Calculated properties

According to revPBE+U, KGdIr2Se6 [P4/mmm] (+2.4% biaxial strain in the (001) plane) has a density of states within about 0.2 eV of the Fermi level of 0.734 states/eV per atom and a spin polarisation near the Fermi level of -1.40 %. According to DFT (r2SCAN), PdPb2 [No. 140] (at 1.5 GPa) has a density of states within about 0.2 eV of the Fermi level of 0.469 states/eV per atom. According to LDA (VWN), NbN [No. 186] has a density of states within about 0.2 eV of the Fermi level of 0.295 states/eV per atom and a mean Fermi velocity of 3.303 10⁵ m/s. At the DFT (LDA) level, AuCu4In3 [No. 187] (on the lattice of AuPd4In3) shows a density of states within about 0.2 eV of the Fermi level of 0.348 states/eV per atom. At the DFT (r2SCAN) level, Sr2TiRuO6 [No. 123] shows a density of states within about 0.2 eV of the Fermi level of 0.376 states/eV per atom. According to DFT (r2SCAN), HfIn [No. 221] has a density of states within about 0.2 eV of the Fermi level of 1.083 states/eV per atom and a mean Fermi velocity of 4.205 10⁵ m/s. At the revPBE level, SrAg2 [No. 227] (on the lattice of NaAg2) shows a density of states within about 0.2 eV of the Fermi level of 0.701 states/eV per atom. At the DFT-PBE level, PtAu2 [I4/mmm] shows a density of states within about 0.2 eV of the Fermi level of 0.450 states/eV per atom, a mean Fermi velocity of 7.690 10⁵ m/s, a Drude plasma energy (mean over directions) of 6.821 eV, a Drude plasma energy (in the basal plane) of 7.024 eV, a Drude plasma energy (along c) of 6.397 eV and a resistivity times mean free path, ρλ (mean over directions) of 8.996 10⁻¹⁶ Ω m².